formula & symmetry & case & method & remark & result \\
\hline
TiRuRh2 & P4/mmm & - & OFR2 & - & density of states within about 0.2 eV of the Fermi level 1.067 states/eV per atom; mean Fermi velocity 3.921 10⁵ m/s \\
AgBa$_{2}$Mg & Amm2, No. 38 & - & LDA+U & - & density of states within about 0.2 eV of the Fermi level 0.778 states/eV per atom; mean Fermi velocity 3.431 10⁵ m/s \\
Ga$_{3}$Hf$_{2}$Zr & Cmmm, No. 65 & - & r²SCAN+rVV10 & - & density of states within about 0.2 eV of the Fermi level 0.588 states/eV per atom \\
GeTiV & I4/mmm, No. 139 & - & r2SCAN & - & density of states within about 0.2 eV of the Fermi level 0.522 states/eV per atom; Drude plasma energy (mean over directions) 3.817 eV; Drude plasma energy (in the basal plane) 3.968 eV; Drude plasma energy (along c) 3.495 eV; resistivity times mean free path, ρλ (mean over directions) 13.97 10⁻¹⁶ Ω m²; resistivity times mean free path, ρλ (in the basal plane) 13.36 10⁻¹⁶ Ω m² \\
AtNbO$_{2}$ & Cmcm, No. 63 & - & PBEsol & - & density of states within about 0.2 eV of the Fermi level 0.122 states/eV per atom \\
CN$_{4}$Nb$_{4}$Ta & P3m1, No. 156 & - & HSE06 & - & density of states within about 0.2 eV of the Fermi level 0.217 states/eV per atom \\
RuCuAl & P4/nmm & - & LDA (VWN) & - & density of states within about 0.2 eV of the Fermi level 0.747 states/eV per atom \\
As$_{2}$AuBa$_{2}$Li & P-6m2, No. 187 & - & PBEsol & - & density of states within about 0.2 eV of the Fermi level 0.025 states/eV per atom; shear modulus (Hill average) 31.56 GPa; Young's modulus (Hill average) 78.02 GPa; elastic constant C11 105.6 GPa; elastic constant C12 33.99 GPa; elastic constant C13 26.63 GPa \\
C$_{2}$GeInTi$_{4}$ & P-6m2, No. 187 & - & SCAN & - & density of states within about 0.2 eV of the Fermi level 0.386 states/eV per atom \\
MgPdSn & F-43m, No. 216 & - & r²SCAN+D3(BJ)-ATM & - & density of states within about 0.2 eV of the Fermi level 0.409 states/eV per atom; mean Fermi velocity 10.38 10⁵ m/s \\
NiSn$_{2}$ & R-3m, No. 166 & on the lattice of AuSn2 & LDA & - & density of states within about 0.2 eV of the Fermi level 0.523 states/eV per atom \\
CuSr$_{2}$ & Pnnm, No. 58 & on the lattice of Sr2Au & HISS & - & density of states within about 0.2 eV of the Fermi level 0.624 states/eV per atom \\
Al$_{4}$Mo & I4/m, No. 87 & - & SOGGA & - & density of states within about 0.2 eV of the Fermi level 0.514 states/eV per atom \\
Ti2PdAl3 & R-3m & - & vdW-DF-cx & - & density of states within about 0.2 eV of the Fermi level 0.906 states/eV per atom; spin polarisation near the Fermi level -11.95 %; largest spin moment on one atom 0.540 μB \\
L21 Fe$_{2}$MnSi & - & +1.2% shear strain between [110] and [001] & LDA & - & density of states within about 0.2 eV of the Fermi level 0.983 states/eV per atom; mean Fermi velocity 1.375 10⁵ m/s; spin polarisation near the Fermi level 97.72 %; largest spin moment on one atom 2.776 μB \\
LiRuZn$_{2}$ & P4/mmm, No. 123 & - & vdW-DF3-opt1 & - & density of states within about 0.2 eV of the Fermi level 0.404 states/eV per atom \\
Hf3SiC & Pm-3m & - & PBEsol & - & density of states within about 0.2 eV of the Fermi level 0.702 states/eV per atom \\
CuAu2NiIn & P3m1 & - & r2SCAN & - & density of states within about 0.2 eV of the Fermi level 0.547 states/eV per atom; elastic constant C11 139.4 GPa; elastic constant C12 133.3 GPa; elastic constant C13 100.0 GPa; elastic constant C33 157.2 GPa; elastic constant C44 0.86 GPa \\
HfRu$_{2}$Sb$_{2}$Zr & P-4m2, No. 115 & +2.4% uniaxial strain along [110] & optB88-vdW & - & density of states within about 0.2 eV of the Fermi level 1.369 states/eV per atom; energy relative to the unstrained cell 5.843 meV/atom; uniaxial stress, positive in tension 3.188 GPa \\
Sc3SiC & Pm-3m & - & AM05 & - & density of states within about 0.2 eV of the Fermi level 0.451 states/eV per atom \\
Ca2BiSb2 & Immm & -2.4% biaxial strain in the (100) plane & HSE06 & - & density of states within about 0.2 eV of the Fermi level 0.334 states/eV per atom; energy relative to the unstrained cell 7.537 meV/atom; mean in-plane stress, positive in tension -1.564 GPa \\
AgAlScZn & F-43m, No. 216 & +2% biaxial strain in the (001) plane & HSE06 & doubtful: the average over energy may be far from the value at the Fermi level itself, and can even change the other way & density of states within about 0.2 eV of the Fermi level 0.280 states/eV per atom \\
BaCdGaPd & R3m, No. 160 & +2% uniaxial strain along [0001] & HSE06 & - & density of states within about 0.2 eV of the Fermi level 0.479 states/eV per atom; mean Fermi velocity 6.179 10⁵ m/s; energy relative to the unstrained cell 1.749 meV/atom; uniaxial stress, positive in tension 0.940 GPa \\
Hf$_{2}$RuW & P4/mmm, No. 123 & - & PBEsol+SOC & - & density of states within about 0.2 eV of the Fermi level 0.790 states/eV per atom \\